Calculated properties

Crystal, Space group, System, Method, Average Ru 3d5/2 core-electron binding energy (CEBE) in the core-hole approach [eV], Site-to-site spread in Ru 3d5/2 binding energy (max − min) [eV]
orthorhombic RuRe2O6, Pbcn, element: Ru, "r2SCAN, with a core hole", 280.91, 0.00